amorphous SiO2 with 4.1 OH per nm², MoO2Cl2 adsorbed on a full inhibitor layer of octylphosphonic acid (bound by OctPO3H2 + OH* → PC8H18O3* + H2O; 4.1 per nm²), 1.45 nm² cell by HSE06-D3(BJ)//r2SCAN+rVV10 (remark: not checked against measurements; one patch of a glass that a learned potential made; the slab has a lower form) → molecular adsorption energy (negative if bound) -0.58 eV
bare TiN(100), bis(ethylcyclopentadienyl)ruthenium adsorbed on a full inhibitor layer of butanoic acid (bound by nPrCOOH → C4H7O2* + ½ H2; 5.6 per nm²), less one molecule per cell,, 1.78 nm² cell by r2SCAN+rVV10 (remark: not checked against measurements) → molecular adsorption energy (negative if bound) -0.75 eV
pristine Ru(101̄0), RuO4 adsorbed, cell footprint 0.92 nm² by optB88-vdW//r2SCAN+rVV10 (remark: not checked against measurements; a bond of the adsorbed molecule is much longer than in the gas; its electronic state is in doubt; r2SCAN+rVV10's magnetism here may be an artefact) → molecular adsorption energy (negative if bound) -7.11 eV
pristine Cu(111), RuO4 adsorbed on a full inhibitor layer of butyl(dimethylamino)dimethylsilane (bound by SiMe2(nBu)(NMe2) → SiC8H20N* + ½ H2; 1.3 per nm²), less one molecule per cell,, cell footprint 1.48 nm² by r2SCAN+rVV10 (remark: not checked against measurements; a better pose may have been missed) → molecular adsorption energy (negative if bound) -3.87 eV